Computed values

| formula | system | theory | remark | quadrupole coupling C_Q of ⁶⁷Zn [MHz] | field-gradient asymmetry η |
|---|---|---|---|---|---|
| Ga-Zn-O in the amorphous phase (Ga:Zn at. ratio 1:5) | Zn atom (with a share of the trapped electrons; neighbours O at 1.92 and 1.95 Å; nearest metal Zn at 2.48 Å; 1.55 Å from the defect) at an O vacancy (charge 0; the missing O was bonded to 4 Zn; nearest metals Zn at 1.5 Å, Zn at 1.5 Å, Zn at 1.9 Å, Zn at 2.4 Å and Zn at 3.4 Å) | LAK on r²SCAN geometries | such values missed their lab check; a learned potential made the glass | 46.7 | 0.20 |
| Ga-Zn-O in the amorphous phase (Ga:Zn at. ratio 1:2) | Zn atom (bonded to 5 O at 1.97 to 2.34 Å), sample 4, generated by quenching, no defect introduced | DFT-r2SCAN | such values missed their lab check; a learned potential made the glass | 11.5 | 0.79 |